Simulation summary

* Mn(SCN)2 [C2/m]: r2SCAN+rVV10 energy gain of the lowest magnetic state found (collinear or noncollinear) over the trial's own order 0.0 meV per magnetic atom, energy lowering due to spin noncollinearity with the structure frozen 0.0 meV per magnetic atom, stabilisation energy of non-collinear magnetic order with respect to the lowest-energy collinear order 0.0 meV per magnetic atom, energy gain of noncoplanar order over the lowest coplanar or collinear state 0.0 meV per magnetic atom, ΔE = E(FM) − E(lowest order, noncollinear included) 52 meV per magnetic atom, magnetization allowing for noncollinear spins 0.00 T
* Pt6FeTm(1 1 2) [#123]: DFT-r2SCAN E_surf 1.80 J/m²
* TaNi2Si [#194]: DFT-r2SCAN cell volume per atom 12.4 A^3/atom
* Ti4Cr2AlSn [Pmmm]: DFT-r2SCAN total magnetic moment per atom 0.00 μ_B/atom
* VRu2O6 [#7]: r2SCAN+U total magnetic moment per atom 0.00 μ_B/atom
* Zn2N [#166]: DFT-r2SCAN D_calc 5.96 g/cm³, cohesive energy 2.51 eV atom⁻¹, Fermi-level density of states 0.272 per eV per atom
* Ba5CAs2 [#5]: DFT-r2SCAN D_calc 4.46 g/cm³, formation energy ΔEcp relative to the most competing phases 31 meV per atom, cohesive energy 3.79 eV atom⁻¹, Fermi-level density of states 0.26 per eV per atom
* Cd3AsI3 [#160]: DFT-r2SCAN calculated band gap 1.81 eV
* Ca3Hf2Ge [P21/m]: DFT-r2SCAN D_calc 5.06 g/cm³, formation energy ΔEcp relative to the most competing phases 62 meV per atom, cohesive energy 4.11 eV atom⁻¹, Fermi-level density of states 0.37 per eV per atom
* MoCrGaTe4 [#143]: r2SCAN+rVV10 D_calc 6.22 g/cm³, formation energy ΔEcp relative to the most competing phases 111 meV per atom, cohesive energy 3.53 eV atom⁻¹, Fermi-level density of states 0.28 per eV per atom
* Ti4Fe7O18 [#143]: r2SCAN+U (remark: the magnetic order is undecided) maximum on-site magnetic moment 3.81 μ_B, net magnetization 0.14 T, energy by which FM order is favored over the best competing order -203 meV per magnetic atom
* TiGeRuO6 [#14]: r2SCAN+U D_calc 5.77 g/cm³, formation energy ΔEcp relative to the most competing phases 2 meV per atom
* YSr4CsAs4 [#10]: DFT-r2SCAN calculated smallest direct gap 1.43 eV
* MoSc3N5 [#166]: DFT-r2SCAN cell volume per atom 12.0 A^3/atom
* ordered Sr0.5Ca0.5AuAs [#58]: r2SCAN+rVV10 total magnetic moment per atom 0.00 μ_B/atom
* MnPr2TlTe5 [#12]: DFT-r2SCAN cell volume per atom 36.0 A^3/atom
* AlMn3As3 [#8]: r2SCAN+rVV10 (remark: the magnetic order is undecided) maximum on-site magnetic moment 4.05 μ_B, net magnetization 0.14 T, absolute value of the spin polarization at EF 30 %, energy by which FM order is favored over the best competing order -93 meV per magnetic atom
* FeLiGe [#216]: DFT-r2SCAN shear modulus G 28 GPa, Young's modulus E 73 GPa
* ZrZnN2 [#186]: DFT-r2SCAN cell volume per atom 12.3 A^3/atom
* TiSe2 [R-3m]: r2SCAN+rVV10 bulk elastic modulus 34 GPa
* Fe4LuP2 [#136]: DFT-r2SCAN shear modulus G 63 GPa, Young's modulus E 163 GPa
* ordered Na0.5Li1.5HgO2 [#6]: DFT-r2SCAN cell volume per atom 14.2 A^3/atom
* MgSc2NbO5N [P1]: DFT-r2SCAN cell volume per atom 11.5 A^3/atom
* Zn4SbSe2I [#121]: r2SCANh calculated smallest direct gap 1.76 eV, calculated band gap including spin-orbit coupling 1.54 eV, D_calc 5.24 g/cm³, formation energy ΔEcp relative to the most competing phases 46 meV per atom